- one silver atom incorporated substitutionally on the titanium sublattice 4.5 Å beneath the C49-TiSi2(021) surface terminated by silicon, axis setting a < c < b: rev-vdW-DF2 (remark: the real surface would probably be partly covered by its own adatoms) height of Ag relative to the top atomic plane of the clean surface -3.71 angstrom, deviation of the silver atom from the regular lattice position 0.76 angstrom, nearest Ag–Si separation 2.48 angstrom, net Bader charge of Ag -0.35 e, maximum relaxation distance of any host atom 0.63 angstrom